Task: estimate the DFT-PBEsol result for a (001) thin film of AuO2 (thickness ≈ 7 Å, Cu substituted for the outermost Au).
Answer: mean nearest-neighbour distance 1.967 angstrom, thickness t measured between outermost atomic centres 4.934 angstrom and shortest interatomic distance between a substituted site and the remainder of the film 1.884 angstrom

Q: What does DFT-PBE give for a (110)-oriented surface of MoRe2Ti [Fm-3m] (6.6-Å-thick slab)?
A: The mean nearest-neighbour distance is 2.641 angstrom, the film thickness t from the outermost nuclear positions is 4.538 angstrom and the shortest interatomic contact is 2.603 angstrom.

Q: What does DFT (LDA) give for a (100) thin film of MnO2 (thickness ≈ 9 Å, S substituted for the outermost O)?
A: The mean nearest-neighbour distance is 1.893 angstrom, the thickness t measured between outermost atomic centres is 9.457 angstrom and the shortest interatomic distance between a substituted site and the remainder of the film is 2.189 angstrom.

Q: What does DFT-r2SCAN give for a (010)-oriented surface of Al4AsP3 [Cm] (9.8-Å-thick slab)?
A: The mean nearest-neighbour distance is 2.349 angstrom, the film thickness t from the outermost nuclear positions is 8.393 angstrom and the shortest interatomic contact is 2.305 angstrom.